First-principles data

Sc2CoRhGa4 in Amm2
functional: DFT-r2SCAN
Ga 4s orbital occupancy per atom: 1.1
gallium 4s band centre (filled states only, Fermi level at zero): -6.84 eV
Ga 4p orbital occupancy per atom: 2.3
gallium 4p band centre (filled states only, Fermi level at zero): -3.18 eV